Calculated properties

With r2SCAN, we obtain for ordered Cs0.5Rb0.5KPtTe2 in C2 (-1% (010) biaxial strain) an energy relative to the unstrained structure of 1.518 meV atom⁻¹ and an avg. in-plane stress (+ = tension) of -0.701 GPa. Calculations on cobalt aluminum silicide (Co2AlSi2) in P-3m1 ([1-100]–[11-20] shear strain: +1.12%) with PET-MAD-S 1.6 (machine-learned potential) yield an energy relative to the unstrained structure of 0.513 meV atom⁻¹ and a stress in shear of 1.257 GPa.